Computed values

## BaYCu2Ga2 (P-3m1), ε_[1-100] = +2.4%, uniaxial
PBEsol+SOC results
electronic density of states near the Fermi level (within about 0.2 eV): 0.688 states/eV per atom

## Cr4Al3 (I4/mmm), biaxially strained by -0.8% in the (001) plane
r²SCAN results
remark: doubtful
electronic density of states near the Fermi level (within about 0.2 eV): 0.215 states/eV per atom
spin polarisation near the Fermi level: 71.84 %
largest on-site spin moment: 2.529 μ_B
strain energy: 1.471 meV atom⁻¹
average in-plane stress (σxx + σyy)/2 (tensile > 0): -2.239 GPa

## Sc2TaCo2 (Cmmm)
HSE results
electronic density of states near the Fermi level (within about 0.2 eV): 0.530 states/eV per atom

## Y5Ga4 (C2/m)
rSCAN results
electronic density of states near the Fermi level (within about 0.2 eV): 0.647 states/eV per atom

## Be2SnPbBi4 (I-4)
HSE results
electronic density of states near the Fermi level (within about 0.2 eV): 0.056 states/eV per atom

## Au4AgGa (Cmmm)
LDA (VWN) results
electronic density of states near the Fermi level (within about 0.2 eV): 0.283 states/eV per atom

## Sc2ZrNiCu2Al3 (Amm2)
HSE results
electronic density of states near the Fermi level (within about 0.2 eV): 0.374 states/eV per atom

## TiNb3CN3 (P3m1), biaxially strained by +0.8% in the (0001) plane
GGA-PBEsol results
electronic density of states near the Fermi level (within about 0.2 eV): 0.432 states/eV per atom
strain energy: 1.254 meV atom⁻¹
average in-plane stress (σxx + σyy)/2 (tensile > 0): 2.503 GPa

## VCr5 (Cmmm)
r²SCAN-L results
electronic density of states near the Fermi level (within about 0.2 eV): 0.580 states/eV per atom

## Zr2Ti4GeAs2 (Amm2), +3% biaxial strain in the (001) plane, other dimensions held
r²SCAN results
remark: doubtful: the average over energy may be far from the value at the Fermi level itself, and can even change the other way
electronic density of states near the Fermi level (within about 0.2 eV): 0.438 states/eV per atom

## La2Ir3CuGa4 (P-4m2), biaxially strained by -1% in the (110) plane
optB88-vdW results
electronic density of states near the Fermi level (within about 0.2 eV): 0.717 states/eV per atom

## Co7Al (Fm-3m)
SCAN results
electronic density of states near the Fermi level (within about 0.2 eV): 0.612 states/eV per atom
spin polarisation near the Fermi level: -37.45 %
largest on-site spin moment: 1.642 μ_B

## Ru2Rh2Cu2AlGa (P4mm)
r²SCAN results
electronic density of states near the Fermi level (within about 0.2 eV): 1.202 states/eV per atom

## Ag8Pd (P-3m1)
HSEsol results
electronic density of states near the Fermi level (within about 0.2 eV): 0.235 states/eV per atom

## CaScPd2As2 (P-3m1), in the unit cell of CaLaPd2As2
PBEsol+SOC results
electronic density of states near the Fermi level (within about 0.2 eV): 0.561 states/eV per atom

## Mn2PtPdNi2 (P4/mmm), at 2 GPa
PBEsol+SOC results
electronic density of states near the Fermi level (within about 0.2 eV): 1.044 states/eV per atom
largest on-site spin moment: 3.532 μ_B
highest atom-resolved orbital moment mL in absolute value: 0.040 μ_B

## MnZn (P4/mmm)
GGA-PBEsol results
electronic density of states near the Fermi level (within about 0.2 eV): 0.714 states/eV per atom
Fermi velocity averaged over the Fermi surface: 4.037 10⁵ m/s
spin polarisation near the Fermi level: -40.93 %
largest on-site spin moment: 2.719 μ_B
expt.: Mn0.50Zn0.50 (alloy, β1, CsCl type, Pm-3m): ordered moment = 3.4 μB (for Mn, canted, total Mn moment, neutron diffraction)

## YPo (Fm-3m)
r²SCAN+SOC results
electronic density of states near the Fermi level (within about 0.2 eV): 0.656 states/eV per atom
Fermi velocity averaged over the Fermi surface: 7.040 10⁵ m/s

## Sc2GaAl3 (R-3m)
GGA-PBEsol results
electronic density of states near the Fermi level (within about 0.2 eV): 0.583 states/eV per atom
Hill-averaged shear modulus GH: 71.84 GPa
Young's modulus (Voigt–Reuss–Hill average): 171.4 GPa
elastic stiffness constant C11: 188.7 GPa
elastic stiffness constant C12: 43.73 GPa
elastic stiffness constant C13: 47.48 GPa

## ordered Sn0.75Ge0.25 (I-42d)
AM05 results
electronic density of states near the Fermi level (within about 0.2 eV): 0.499 states/eV per atom

## YbMn2Ge2 (I4/mmm), biaxially strained by -0.8% in the (001) plane
r²SCAN results
remark: not the ground state; doubtful: two programs disagree under PBEsol
electronic density of states near the Fermi level (within about 0.2 eV): 0.412 states/eV per atom

## Mo2Ga2C (P63/mmc)
rSCAN results
electronic density of states near the Fermi level (within about 0.2 eV): 0.397 states/eV per atom

## Co3PtAl4 (Im-3m)
r²SCAN results
electronic density of states near the Fermi level (within about 0.2 eV): 0.316 states/eV per atom
spin polarisation near the Fermi level: 36.64 %
largest on-site spin moment: 0.798 μ_B

## Mn5Pd (P-62m)
vdW-DF-cx results
electronic density of states near the Fermi level (within about 0.2 eV): 1.364 states/eV per atom